Simulation summary

crystal, space group, functional, E_f [eV per atom]
Cu2ZnS3, "P63/mmc, hexagonal", r2SCAN meta-GGA, -0.33